Calculated properties

HSE06 run on RhSi2 [Fm-3m] finished: compression modulus = 177 GPa
HSE06 run on ordered W0.25Mo0.75N [P3m1] finished: compression modulus = 297 GPa
SevenNet-l3i5 (machine-learned potential) run on Mg2YAg [F-43m] finished: compression modulus = 45 GPa
MACE-MPA-0 (machine-learned potential) run on K2Na2PbO4 [C2/m] finished: compression modulus = 44 GPa
SevenNet-0 (machine-learned potential) run on Sc6Sn2C [Fm-3m] finished: compression modulus = 72 GPa
PBEsol run on HgZn2Te3 [Imm2] finished: compression modulus = 47 GPa
r2SCAN run on TiAuIn [F-43m] finished: compression modulus = 118 GPa
PET-MAD-S 1.6 (machine-learned potential) run on ordered Ag3Ta0.5Nb0.5S4 [P-4m2] finished: compression modulus = 22 GPa
HSE06 run on CdY3N [Pm-3m] finished: compression modulus = 87 GPa
PBEsol run on ordered W0.5Mo0.5PtAl2 [Pmmm] finished: compression modulus = 192 GPa
PBEsol run on NiCo2Cd3 [P4/mmm] finished: compression modulus = 124 GPa
HSE06 run on Cu2ZnSiO4 [C2/m] finished: compression modulus = 163 GPa
PBEsol run on ordered Rb0.5Na0.5Mg0.75Zn0.25As [Fmm2] finished: compression modulus = 23 GPa
HSE06 run on Pd2AuZn3 [P4/mmm] finished: compression modulus = 136 GPa
MACE-MPA-0 (machine-learned potential) run on ordered Al0.75In0.25Se [Pm-3m] finished: compression modulus = 53 GPa
rigid-ion Morse (force field) run on Zr3GeO8 [C2/m] finished: compression modulus = 262 GPa
PBEsol run on Hf2InS [R3m] finished: compression modulus = 121 GPa
PET-OMAD-S (machine-learned potential) run on ordered Cd0.75Mg0.25Se0.25Te0.75 [R3m] finished: compression modulus = 41 GPa
MACE-MPA-0+D3(BJ) (machine-learned potential) run on ordered GaAlTe2.5S0.5 [Cm] finished: compression modulus = 32 GPa
PBEsol run on YAuZn2Ge [I4mm] finished: compression modulus = 101 GPa
MACE-MPA-0 (machine-learned potential) run on NaFePb2O6 [R3] finished: compression modulus = 93 GPa
Stillinger-Weber (force field) run on Zn3Hg3SeTe5 [Pmm2] finished: compression modulus = 49 GPa
PET-OMat-S (machine-learned potential) run on ZrTi2ZnIn2 [I4/mmm] finished: compression modulus = 94 GPa
PET-MAD-S 1.6 (machine-learned potential) run on ordered Cd0.875Zn0.125Se [P3m1] finished: compression modulus = 49 GPa